Computed values

The reaction N-SiH2(NMe2)* + NH3 → N-SiH2(NH2)* + HNMe2 (co-reactant's ligand exchange; following N-H* + SiH2(NMe2)2 → N-SiH2(NMe2)* + HNMe2; the grafted Si is bonded to one NH of the surface) on β-Si3N4(0001) terminated with 6.0 NH2 and 6.0 NH groups per nm² (lateral cell size 1.50 nm²) was studied in transition-state theory on HSE06-D3(BJ)//r²SCAN+rVV10 (remark: r2SCAN+rVV10 missed its lab check on barriers), where its log10 surface reaction rate constant (s⁻¹, from the adsorbed state, 300 °C) equals -2.3 and its log10 surface reaction rate constant (s⁻¹, from the adsorbed state, 400 °C) equals -0.5.